First-principles data

| Compound | Symmetry | Case | Method | Frequency of the lowest Γ-point optical mode (negative values denote imaginary frequencies) [cm⁻¹] |
|---|---|---|---|---|
| NaCuMgSnSe<sub>4</sub> | I-4 | - | PBEsol | 46.40 |
| ReRh<sub>2</sub> | Cmcm | -2% biaxial strain in the (010) plane | r2SCAN | 98.42 |